Simulation summary

According to HISS, a sheet of Ga2SeS (P2/m) (1 layer) has a calculated smallest direct gap of 3.526 eV and a hole mass (harmonic mean over directions) of 3.285 m_e.